Formula	Space group	Functional	Remark	Net magnetic moment [μB/atom]
MgP4Te	Pmn21	r2SCAN+rVV10	-	0.00
KB₃Se₅	P2₁	r2SCAN+rVV10	-	0.00
Cs₅Tl₃Ni₈Cr₁₂O₄₈	R3	r2SCAN+U	the magnetic order is undecided	0.00
magnesium oxide	F4̄3m	r2SCAN meta-GGA	-	0.00
Li₂LuYFe₂H₁₂	I4̄2d	r2SCAN meta-GGA	-	0.00
LiHf₄TiCo₅Sb₄Te₂	P3m1	r2SCAN meta-GGA	-	0.00
Mo₄P₃Te₂	R3m	r2SCAN+D4	-	0.00
Ni₂FeS₃	C222₁	r2SCAN meta-GGA	-	0.00
In₄PH₄I₅	P4̄	r2SCAN+rVV10	-	0.00
indium sulfide iodide	Pbca	HSE06 hybrid DFT	-	0.00
Ni₄SiB	Pm	r2SCAN meta-GGA	-	0.00
Sc7As5Te2	R-3m	DFT (PBEsol)	-	0.00
HoNb3O6	P6322	r2SCAN meta-GGA	4f moments left out	0.00
cadmium sulfide	R3m	r2SCAN meta-GGA	-	0.00
PbBi₁₂O₂₀	I23	HSE06 hybrid DFT	-	0.00
CsIn₃S₅	P2₁/c	r2SCAN+rVV10	-	0.00
Pd₃Se₄	Fd3̄m	optB86b-vdW	-	0.00
MgGaF3	Pm-3m	r2SCAN meta-GGA	-	0.00
CdZn₂TeI₂Br₂	I4̄m2	r2SCANh	-	0.00
K₂C₈Br	R3̄m	r2SCAN meta-GGA	-	0.00
CsPb2I5	Cmmm	r2SCAN+rVV10	-	0.00
Sc₂O₂Te	C2/c	r2SCAN meta-GGA	-	0.00
Ba₂HfNbO₆	Fm3̄m	DFT (PBEsol)	-	0.00
CaTaN2	R-3m	r2SCAN meta-GGA	-	0.00
Au₃Sn₂Si₃P₆	I4̄3m	r2SCAN meta-GGA	-	0.00
ScTi₆Sn₄	R3̄m	r2SCAN meta-GGA	the magnetic order is undecided	0.58
BeAl₄S₇	C2/m	r2SCAN meta-GGA	-	0.00
LiCd2AlTe4	Pmn21	r2SCAN+rVV10	-	0.00
Ba₃BiN₄	Immm	r2SCAN meta-GGA	-	0.00
InMo₃Tc₃Se₈	R3	r2SCAN+rVV10	-	0.00
Fe4Co3	I4/mmm	r2SCAN meta-GGA	-	2.44
HgMo₃Se₆	P3̄m1	r2SCAN+rVV10	-	0.00